{"formula": "intermetallic Ag2CuSn(010) surface", "sg": "P21/m", "case": "6.9 Å film", "xc": "PBEsol", "E_vac − E_F [eV]": 4.55}
{"formula": "tantalum boride (Ta3B2)", "case": "(100) surface slab, about 9 Å thick, with Mo for the outermost Ta", "xc": "PBEsol", "E_vac − E_F [eV]": 4.47}
{"formula": "Heusler MnNi2Al(110) surface", "case": "8.1 Å film", "xc": "LDA", "E_vac − E_F [eV]": 4.73}
{"formula": "Fe", "case": "(001) surface slab, about 13 Å thick, with Ta for the outermost Fe", "xc": "PBE", "E_vac − E_F [eV]": 4.84}
{"formula": "Ni2CuSn", "sg": "Ama2", "case": "(100) surface, 8.5 Å film", "xc": "PBE", "E_vac − E_F [eV]": 4.61}
{"formula": "Ge1 Ni2 Si1", "case": "(100) surface slab, about 9 Å thick, with Ti for the outermost Ge", "xc": "PBE+rVV10L", "E_vac − E_F [eV]": 3.81}
{"formula": "LiMoC2", "sg": "R-3m", "case": "(11-20) surface, 4.6 Å film", "xc": "r2SCAN", "E_vac − E_F [eV]": 4.75}
{"formula": "K2HgAs", "sg": "P63/mmc", "case": "(10-10) surface, 4.5 Å film", "xc": "PBEsol", "remark": "doubtful", "E_vac − E_F [eV]": 1.35}